Computed values

Within GGA-PBEsol, tetragonal intermetallic Hf5NbRh4 in #123 is found to have a bulk modulus of 179 GPa.
Within HSE, the (001) surface plane of orthorhombic intermetallic Pd6Au5In in #71 (thickness t = 12.5 Å) is found to have a computed band gap of 0.0 eV.
tetragonal intermetallic Ti12NiAl3 in #123 was studied in optB88-vdW, where its density of states within about 0.4 eV of the Fermi level equals 1.265 states/eV per atom.
Within r2SCAN+rVV10, neutral H in an interstitial position (H_i) in trigonal Nb2MoAl3N6 (niobium molybdenum aluminum nitride) in #156 (48-atom cell, chemical potentials of the pure elements) (remark: doubtful: the cells may differ in a second way, such as a distortion that only some of them made, so their differences needn't come from the stated change) is found to have a formation energy of -0.9 eV.
tetragonal intermetallic Ca2PdPtIn12 in #139 was studied in optPBE-vdW, where its density of states within about 0.4 eV of the Fermi level equals 0.386 states/eV per atom and its energy of mixing from CaPdIn6 and CaPtIn6 in the P4/mmm structure equals 0.651 meV/atom.
Within WC, Ru3CuAl2 in P-3m1 is found to have a computed band gap of 0.0 eV.
N replacing C (N_C) (next to 3 Mo and 1 Ta) in trigonal TaMoSiC3 in #156 (1 of 12 replaced) was studied in r²SCAN (remark: doubtful: the average over energy may be far from the value at the Fermi level itself, and can even change the other way), where its density of states within about 0.4 eV of the Fermi level equals 0.396 states/eV per atom.
Ru replacing Rh (Ru_Rh) (next to 12 Rh) in tetragonal intermetallic Rh3Pd in #123 (1 of 24 replaced) was studied in r2SCAN+SOC, where its density of states within about 0.4 eV of the Fermi level equals 1.367 states/eV per atom.
Within GGA-PBEsol, tetragonal intermetallic MnPdNi4 in #99 is found to have a volume of 12 Å³ per atom.
Within SevenNet-0 (machine-learned potential), a neutral P self-interstitial (P_i) in tetragonal CsCaP (cesium calcium phosphide) in #129 (48-atom cell, chemical potentials of the pure elements) (remark: doubtful) is found to have a formation energy of -0.1 eV.
Within GGA-PBEsol, H replacing O (H_O) (next to 1 Ge) in hexagonal Bi2Ge3O9 in #176 (1 of 18 replaced) is found to have a net spin moment of the cell of 1 μB and a largest spin moment on one atom of 0.128 μB.
Rh replacing Ir (Rh_Ir) in tetragonal LaCuIrGe2 (lanthanum copper iridium germanide) in #119 (1 of 5 replaced) was studied in vdW-DF-C09 (remark: doubtful: it includes the strain energy of another functional's geometry), where its substitution energy equals -0.4 eV.
Within HISS, the (100) surface plane of tetragonal LaPtGe3 (lanthanum platinum germanide) in #107 (thickness t = 6.7 Å) (remark: doubtful: it includes the strain energy of another functional's geometry) is found to have a surface energy of 0.9 J/m².
A neutral Mg-on-Zn antisite (Mg_Zn) (14-fold site) in tetragonal intermetallic Mg5CuZn4 in #123 (40-atom cell, chemical potentials of the pure elements) was studied in MACE-MPA-0 (machine-learned potential), where its formation energy equals 0.3 eV.
The (001) surface plane of antiferroelectric potassium cyanide (thickness t = 15.8 Å) was studied in PET-OMAD-S (machine-learned potential), where its surface energy equals 0.3 J/m².
Within r2SCAN+D4, RbK2Bi in P-6m2 is found to have a volume of 47 Å³ per atom.